DFT results

Task: estimate the PBE+D3(BJ) result for ZrTiSn2S8 in P2/m.
Answer: density of states N(E) averaged over approximately EF ± 0.4 eV 0.149 states/eV per atom

Task: estimate the PBE+D3(BJ) result for PtSSe in P3m1 (-1% uniaxial strain along [1-100]).
Answer: density of states N(E) averaged over approximately EF ± 0.4 eV 0.210 states/eV per atom, E_strain 0.846 meV/atom and uniaxial normal stress (compression negative) -1.474 GPa

Q: What does DFT (PBEsol) give for orthorhombic NiCoMn2P2 in No. 31 (+3% biaxial strain in the (001) plane)?
A: The density of states N(E) averaged over approximately EF ± 0.4 eV is 0.588 states/eV per atom, the electron spin polarization in an energy window around EF is -43.74 %, the largest local spin magnetic moment μ_spin is 2.486 Bohr magnetons, the E_strain is 20.15 meV/atom and the mean in-plane normal stress in the tension-positive convention is 9.955 GPa.

Q: What does DFT (PBEsol) give for monoclinic NbZr7N8 in No. 12?
A: The density of states N(E) averaged over approximately EF ± 0.4 eV is 0.347 states/eV per atom.

Q: What does DFT (PBEsol) give for orthorhombic PdGe2 in No. 64?
A: The density of states N(E) averaged over approximately EF ± 0.4 eV is 0.342 states/eV per atom.

Task: estimate the DFT (PBEsol) result for Ta3CN2 in P63/mmc.
Answer: density of states N(E) averaged over approximately EF ± 0.4 eV 0.366 states/eV per atom and relative energy vs. P-3m1 ordering -17.64 meV/atom

Task: estimate the PW91 result for rhombohedral IrCoRu2Si8 in No. 160.
Answer: density of states N(E) averaged over approximately EF ± 0.4 eV 0.416 states/eV per atom

Task: estimate the DFT (PBE) result for hexagonal Al3TiC3 in No. 194 (-2% biaxial strain in the (0001) plane) (remark: doubtful: the average over energy may be far from the value at the Fermi level itself, and can even change the other way).
Answer: density of states N(E) averaged over approximately EF ± 0.4 eV 0.208 states/eV per atom

Q: What does vdW-DF-cx give for trigonal WTa4N4Cl4 in No. 156 (at 4 GPa)?
A: The density of states N(E) averaged over approximately EF ± 0.4 eV is 0.463 states/eV per atom.

Task: estimate the r2SCAN meta-GGA result for triclinic NbZrN2 in No. 2.
Answer: density of states N(E) averaged over approximately EF ± 0.4 eV 0.346 states/eV per atom and relative energy vs. Pmma ordering -22.03 meV/atom

Task: estimate the AM05 result for orthorhombic Y2GaAs3 in No. 63 (at 6 GPa).
Answer: density of states N(E) averaged over approximately EF ± 0.4 eV 0.203 states/eV per atom

Task: estimate the DFT (PBE) result for pyrochlore Os2KO6.
Answer: density of states N(E) averaged over approximately EF ± 0.4 eV 0.584 states/eV per atom

Task: estimate the rev-vdW-DF2 result for hexagonal Cu3S2Se in No. 187.
Answer: density of states N(E) averaged over approximately EF ± 0.4 eV 0.308 states/eV per atom

Task: estimate the DFT (PBEsol) result for orthorhombic Sn4CuAu3 in No. 51 (+1% uniaxial strain along [001]).
Answer: density of states N(E) averaged over approximately EF ± 0.4 eV 0.366 states/eV per atom

Task: estimate the DFT (PBE) result for WMoN2 in P3m1 (+1.5% biaxial strain in the (0001) plane, other dimensions held).
Answer: density of states N(E) averaged over approximately EF ± 0.4 eV 0.401 states/eV per atom and mean in-plane normal stress in the tension-positive convention 10.25 GPa

Task: estimate the DFT (PBEsol) result for trigonal Sn6Cu5Au in No. 164 (-1.5% uniaxial strain along [0001]).
Answer: density of states N(E) averaged over approximately EF ± 0.4 eV 0.322 states/eV per atom, E_strain 2.117 meV/atom and uniaxial normal stress (compression negative) -2.273 GPa

Task: estimate the r2SCAN meta-GGA result for ZrTi2N3 in C2/m.
Answer: density of states N(E) averaged over approximately EF ± 0.4 eV 0.388 states/eV per atom

Task: estimate the r2SCAN meta-GGA result for tetragonal PdPtFe2 in No. 123 (no spin).
Answer: density of states N(E) averaged over approximately EF ± 0.4 eV 2.067 states/eV per atom

Task: estimate the DFT (PBEsol) result for monoclinic IrPtSi2 in No. 6 (on the lattice of PtNiSi2).
Answer: density of states N(E) averaged over approximately EF ± 0.4 eV 0.159 states/eV per atom

Task: estimate the AM05 result for rhombohedral Ni3La in No. 166 (remark: doubtful).
Answer: density of states N(E) averaged over approximately EF ± 0.4 eV 0.829 states/eV per atom

Q: What does DFT (PBEsol) give for orthorhombic Ni3CoTi2Si6 in No. 38 (+2% uniaxial strain along [001])?
A: The density of states N(E) averaged over approximately EF ± 0.4 eV is 0.329 states/eV per atom, the E_strain is 1.800 meV/atom and the uniaxial normal stress (compression negative) is 2.495 GPa.

Task: estimate the DFT (PBEsol) result for tetragonal ReWO6 in No. 123 (started as Pmm2).
Answer: density of states N(E) averaged over approximately EF ± 0.4 eV 0.166 states/eV per atom and total-energy difference E − E_P4/mmm 0.00 meV/atom

Q: What does PW91 give for tetragonal Ru8Nb3Ti in No. 115?
A: The density of states N(E) averaged over approximately EF ± 0.4 eV is 1.216 states/eV per atom.

Q: What does DFT (PBEsol) give for RhCo3 in P-6m2 (at 10 GPa)?
A: The density of states N(E) averaged over approximately EF ± 0.4 eV is 1.123 states/eV per atom and the largest local spin magnetic moment μ_spin is 1.572 Bohr magnetons.